First-principles data

With HSE06, we obtain for N on O's site in amorphous InGaZnO4 (cooled at 270 K/ps) (at an O site originally bonded to Ga at 1.83 Å, Zn at 2.02 Å, In at 2.14 Å, In at 2.21 Å) (remark: a learned potential made the glass; not checked against measurements, and a related check on crystals missed; a single hole may be bound too weakly; one site in one model) a donor ionization energy (+/0) of 1.21 eV, a transition level ε(0/-) measured down from the CBM of 1.24 eV, a transition level ε(+/0) measured from the VBM of 1.41 eV and an acceptor ionization energy (0/-) of 1.39 eV.

Calculations on a Co(B) center in cubic boron arsenide (defect conc. 1E20/cm3, q = -1, 3 unpaired e⁻, excl. free-carrier scattering) with HSE06 (partly with r²SCAN force constants) + T-matrix and Boltzmann transport (remark: the same calculation in r2SCAN missed its lab check on dopants that give free carriers; leaves out scattering by the defect's spin or reorientation; from a small supercell, whose images affect the defect strongly) yield a κ_lat(200 K) of 213 W/m-K, a κ_lat(400 K) of 133 W/m-K and a κ_lat(600 K) of 105 W/m-K.

Calculations on V_Ru–V_Si complex in Ru2Si in Pnma, no. 62 with RPBE (remark: the same calculation in r2SCAN missed its lab check on diffusion in compounds; its lowest form is 2 × Ru vacancy plus Ru on Si's site) yield an effective energy of formation of the defect at 300 °C, stoichiometric crystal of 3.23 eV.

Calculations on TiBr4 on clean Ru(0001) (coverage 0.99 × 10¹⁴ cm⁻², molecular state) with r²SCAN+rVV10 (remark: partly dissociated, with a bond stretched by over 18%) yield a closest bonding distance of adsorbate Ti to surface Ru of 2.38 Å, a closest bonding distance of adsorbate Br to surface Ru of 2.62 Å and a largest Δd(Br-Ti) on adsorption of 0.550 Å.